Computed values

MgHgZnCdTe₄ (Cm); AM05; energy of mixing from MgHgZn2Te4 and MgHgCd2Te4 in the Cm structure 5.089 meV/atom